Task: estimate the evGW@r²SCAN result for C5H3Br2N in Fmm2.
Answer: calculated E_g (direct) 7.061 eV

Q: What does GW (G0W0@HSE06) give for rhombohedral AlInZn3S6 in R3 (on the lattice of Zn3InAlSe6)?
A: The calculated E_g (direct) is 3.301 eV.